Calculated properties

La4Ir3Ge in Pmm2 by DFT-r2SCAN → bulk modulus B 86 GPa
Zn<sub>4</sub>Hf in No. 74 by DFT-r2SCAN → volume per atom 15.6 Å3/atom